DFT results

Calculations on Na2Pb2Se3 (space group C2/c) with r2SCAN+rVV10 yield a magnetic moment per atom of 0.00 Bohr magnetons per atom.